Computed values

With r²SCAN, we obtain for Hf2SbAs (R3m) (remark: metallic, and in good metals electrons carry most of the heat) a B/G of 1.83, a longitudinal sound velocity of 4.42 km s⁻¹, a vt of 2.48 km s⁻¹, an average sound velocity of 2.76 km s⁻¹, a Debye temperature of 295 K and a minimum lattice thermal conductivity κ_min of 0.67 W m-1 K-1.
Calculations on CsKSnSeS₂ (C2/m, no. 12) with r2SCAN+rVV10 yield a hole effective mass along the b axis of 1.2 m₀, a m* of holes at 5° from the normal to (001) of 2.7 m₀ and a mh* (5° from a) of 43 m₀.